Calculated properties

Calculations on monoclinic RbSnBrCl2 in P2_1/m, No. 11 with r2SCAN+rVV10 yield an electric field gradient V_zz at Rb of -0.99 ×10²¹ V/m², an EFG asymmetry parameter η at the Rb site of 0.30, a size of the Rb NMR quadrupolar coupling C_Q of 3.21 MHz, a highest zero-field quadrupole resonance frequency of the Rb nuclei of 1.63 MHz, an electric field gradient V_zz at Sn of -17.0 ×10²¹ V/m² and an EFG asymmetry parameter η at the Sn site of 0.20.

With r2SCAN+U, we obtain for triclinic Rb2Co(H2P2O7)2·2H2O in P-1, No. 2 an electric field gradient V_zz at Rb of -3.52 ×10²¹ V/m², an EFG asymmetry parameter η at the Rb site of 0.31, a size of the Rb NMR quadrupolar coupling C_Q of 11.3 MHz, a highest zero-field quadrupole resonance frequency of the Rb nuclei of 5.76 MHz, an electric field gradient V_zz at Co of 9.13 ×10²¹ V/m² and an EFG asymmetry parameter η at the Co site of 0.92.

Calculations on tetragonal Sc6MgAl2 in P4_2/mnm, No. 136 with r2SCAN yield an electric field gradient V_zz at Mg of -1.82 ×10²¹ V/m², an EFG asymmetry parameter η at the Mg site of 0.41, a size of the Mg NMR quadrupolar coupling C_Q of 8.77 MHz, a highest zero-field quadrupole resonance frequency of the Mg nuclei of 2.55 MHz, an electric field gradient V_zz at Al of -0.21 ×10²¹ V/m² and an EFG asymmetry parameter η at the Al site of 0.41.

With r2SCAN, we obtain for monoclinic Rb2(AsF6)F2 in C2/m, No. 12 an electric field gradient V_zz at Rb of -4.79 ×10²¹ V/m², an EFG asymmetry parameter η at the Rb site of 0.65, a size of the Rb NMR quadrupolar coupling C_Q of 15.5 MHz, a highest zero-field quadrupole resonance frequency of the Rb nuclei of 8.26 MHz, an electric field gradient V_zz at As of -2.26 ×10²¹ V/m² and an EFG asymmetry parameter η at the As site of 0.15.

Calculations on monoclinic Mg(IO3)2·4H2O in P2_1/c, No. 14 with r2SCAN+rVV10 yield an electric field gradient V_zz at Mg of -1.25 ×10²¹ V/m², an EFG asymmetry parameter η at the Mg site of 0.63, a size of the Mg NMR quadrupolar coupling C_Q of 6.02 MHz, a highest zero-field quadrupole resonance frequency of the Mg nuclei of 1.69 MHz, an electric field gradient V_zz at I of -55.2 ×10²¹ V/m² and an EFG asymmetry parameter η at the I site of 0.12.

With r2SCAN, we obtain for Ti3NS3 in P21/m an electric field gradient V_zz at N of -0.36 ×10²¹ V/m², an EFG asymmetry parameter η at the N site of 0.97, a size of the N NMR quadrupolar coupling C_Q of 0.176 MHz and a highest zero-field quadrupole resonance frequency of the N nuclei of 0.174 MHz.

Calculations on W2MoTe2Se2S2 in P3m1 with r2SCAN+rVV10 yield an electric field gradient V_zz at Mo of -7.44 ×10²¹ V/m², an EFG asymmetry parameter η at the Mo site of 0.00, a size of the Mo NMR quadrupolar coupling C_Q of 3.96 MHz and a highest zero-field quadrupole resonance frequency of the Mo nuclei of 1.19 MHz.

With r2SCAN, we obtain for tetragonal LaBi2O4Br in P4/mmm, No. 123 an electric field gradient V_zz at La of -12.1 ×10²¹ V/m², an EFG asymmetry parameter η at the La site of 0.00, a size of the La NMR quadrupolar coupling C_Q of 60.1 MHz, a highest zero-field quadrupole resonance frequency of the La nuclei of 12.9 MHz, an electric field gradient V_zz at Bi of -17.7 ×10²¹ V/m² and an EFG asymmetry parameter η at the Bi site of 0.00.

Calculations on orthorhombic SrLaMnO4 in Cmcm, No. 63 with r2SCAN+U yield an electric field gradient V_zz at Sr of -4.79 ×10²¹ V/m², an EFG asymmetry parameter η at the Sr site of 0.25, a size of the Sr NMR quadrupolar coupling C_Q of 35.3 MHz, a highest zero-field quadrupole resonance frequency of the Sr nuclei of 5.86 MHz, an electric field gradient V_zz at La of -13.8 ×10²¹ V/m² and an EFG asymmetry parameter η at the La site of 0.23.

Calculations on monoclinic Ba2CeNbO6 (barium cerium niobate) in C2/m, No. 12 with r2SCAN+U yield an electric field gradient V_zz at Ba of -5.69 ×10²¹ V/m², an EFG asymmetry parameter η at the Ba site of 0.69, a size of the Ba NMR quadrupolar coupling C_Q of 32.5 MHz, a highest zero-field quadrupole resonance frequency of the Ba nuclei of 17.5 MHz, an electric field gradient V_zz at Nb of 0.75 ×10²¹ V/m² and an EFG asymmetry parameter η at the Nb site of 0.91.

With r2SCAN, we obtain for Ti6AlSn in P-6m2 an electric field gradient V_zz at Al of -0.35 ×10²¹ V/m², an EFG asymmetry parameter η at the Al site of 0.00, a size of the Al NMR quadrupolar coupling C_Q of 1.25 MHz, a highest zero-field quadrupole resonance frequency of the Al nuclei of 0.375 MHz, an electric field gradient V_zz at Sn of -1.33 ×10²¹ V/m² and an EFG asymmetry parameter η at the Sn site of 0.00.

Calculations on hexagonal Ti2Cr3Si in P6_3/mmc, No. 194 with r2SCAN yield an electric field gradient V_zz at Ti of -1.50 ×10²¹ V/m², an EFG asymmetry parameter η at the Ti site of 0.00, a size of the Ti NMR quadrupolar coupling C_Q of 8.97 MHz, a highest zero-field quadrupole resonance frequency of the Ti nuclei of 1.92 MHz, an electric field gradient V_zz at Cr of -2.76 ×10²¹ V/m² and an EFG asymmetry parameter η at the Cr site of 0.99.